DFT results

compound; theory; remark; size of the spin polarisation at Fermi level [%]; lead of parallel spins over the best other order [meV per magnetic atom]
Ruddlesden–Popper Sr4V3O10; r²SCAN; the magnetic order is undecided; 98; -0.1